First-principles data

When Ag1 O6 Te1 V1 (No. 163) is calculated with r2SCAN, the ΔE_f is -1.41 eV/atom.

We ran PBEsol on BaPdSi (P213) and found that its atomic volume is 24.3 Å³ per atom.